Computed values

- ZrSr<sub>2</sub>CP<sub>4</sub> (C2/m): DFT-PBE avg. NN distance at the P site (2 neighbors) 2.361 Å